a-InGaZnO4, O atom (bonded to 1 Ga and 3 Zn; 2.68 Å from the defect) at an O vacancy (charge +2; the missing O was bonded to 2 In and 2 Zn; nearest metals Zn at 2.0 Å, In at 2.2 Å, In at 2.5 Å, Zn at 2.6 Å and Ga at 3.1 Å)
functional: DFT (r2SCAN)
remark: such values missed their lab check; a learned potential made the glass; includes a lasting rearrangement of the glass
¹⁷O quadrupole coupling constant (C_Q): -4.58 MHz
asymmetry parameter of the nuclear quadrupole interaction: 0.44